| Compound | Case | Functional | Remark | log10 of the forward rate coefficient in s⁻¹ at 200 °C | log10 of the forward rate coefficient in s⁻¹ at 300 °C | log10 of the forward rate coefficient in s⁻¹ at 400 °C | log10 kb (s⁻¹ per site, unit coverages) at 300 °C |
|---|---|---|---|---|---|---|---|
| surface reaction CH₃OH_ads → CH₂OH_ads + H_ads on Rh(111) with 3.0 × 10¹⁴ cm⁻² of preadsorbed CH₂CHCH₂ | cell cross-section 1.01 nm^2 | harmonic transition-state theory on rev-vdW-DF2 | this method missed its lab check on clean surfaces' barriers | 5.4 | 6.4 | 7.2 | 7.1 |